DFT results

| Formula | Space group | Theory | Electron phonon coupling lambda (carriers by spin, minority) | Transport electron phonon coupling (carriers by spin, minority) |
|---|---|---|---|---|
| Gd1 Sb1 Zr1 | I4/mmm | PBEsol | 0.44 | 0.46 |